According to r2SCAN+rVV10, a W atom (in C5O5W; bonded to 5 C, and to 2 Pt of the surface) of the adsorbed product of the step W(CO)6 → W(CO)5* + CO* on adsorbate-free Pt(111) (surface coverage 0.94 nm⁻²) (remark: the program warned about the relaxation's electronic state; the product may have lower forms) has a shortest W–C bond of 2.04 Å, a d<sub>max</sub>(W–C) of 2.14 Å, a shortest W–Pt bond length to the surface of 2.60 Å, a distance from W to the farthest surface Pt atom bonded to it of 2.64 Å and a perpendicular height above the outermost heavy atom of the adsorbate-free substrate of 2.1 Å.